First-principles data

compound & space group & system & theory & remark & result \\
\hline
cubic SrNd$_{3}$Te$_{4}$ & Pm$\bar{3}$m & anion: Te & r2SCAN & - & energy of hydrolysis to H2Te -0.04 eV per H₂O \\
CuNi8F24 & Pmmm & - & r2SCAN, from the Fermi surface & - & mean plasma frequency 2.08 eV \\
rhombohedral ScHfN$_{2}$ & R$\bar{3}$m & - & Eliashberg theory (on r2SCAN's linear response, with PBEsol's spin-orbit correction) & - & Sommerfeld coefficient γ in r2SCAN, with any correction for spin-orbit coupling 2.95 mJ/(mol K²); superconducting temperature by anisotropic Eliashberg theory in r2SCAN, with any correction for spin-orbit coupling 1.5 K; electron-phonon coupling λ 0.44; superconducting temperature by isotropic Eliashberg theory in r2SCAN, with any correction for spin-orbit coupling 1.3 K; London penetration depth without defects in r2SCAN, with any correction for spin-orbit coupling 35 nm; coherence length without defects in r2SCAN, with any correction for spin-orbit coupling 689 nm \\
monoclinic Bi$_{2}$HgO$_{4}$ & C2/m & - & r2SCAN+rVV10 & - & volume 16.4 Å³ per atom \\
trigonal Cu$_{4}$ZnS$_{5}$ (0001) & P3m1 & - & r2SCAN & - & surface energy 0.19 J/m² \\
trigonal BaCu$_{2}$SnTe$_{2}$Se$_{2}$ & P3$_{1}$21 & - & r2SCAN+rVV10 & - & energy of formation -0.73 eV per atom \\
monoclinic Rb$_{5}$AlO$_{4}$ & P2$_{1}$/c & - & r2SCAN & - & volume 21.8 Å³ per atom \\
stibnite Sb$_{2}$S$_{3}$ & - & - & r2SCAN+rVV10 & - & shear modulus 17 GPa; Young's modulus 42 GPa \\
monoclinic NaBiS$_{2}$ & C2/c & - & r2SCAN & - & energy of formation -0.86 eV per atom \\
tetragonal BaCu$_{2}$O$_{4}$ & P4/mnc & temperature: 300 & r2SCAN+U & - & lattice thermal conductivity along c at 300 K by the Boltzmann equation in r2SCAN+U 27.49 W/(m K) \\
cubic BaNbO$_{3}$ & P23 & - & r2SCAN & the magnetic order is undecided & net moment 0.03 μB per atom \\
LiBa3Nb2O5(BO3)2F & Amm2 & - & r2SCAN & - & bulk modulus 109 GPa \\